1. 4H-SiC, point defect Tc_Si, 4H polytype, charge 0, spin 1/2, on the quasi-cubic site of Si, about C1 symmetry, nucleus: Tc with 4 C at 1.97 to 2.04 Å, part of the defect and with the most spin: HSE06 integrated spin magnetization in the atom's Voronoi volume 0.828 electrons, s-orbital spin population in the atom's PAW sphere 0.005 electrons, integrated p spin density inside the atomic PAW sphere -0.003 electrons, N_d↑ − N_d↓ in the atom's PAW sphere 0.761 electrons
2. monoclinic HfO2 (P21/c), Ca on Hf's site next to W on Hf's site, charge +1, spin 1/2, about C1 symmetry, nucleus: W with 7 O at 1.81 to 2.30 Å, part of the defect, 3.76 Å from the atom with the most spin: DD-PBE0 on HSE06 geometries (remark: this charge is never the stable one) integrated spin magnetization in the atom's Voronoi volume -0.001 electrons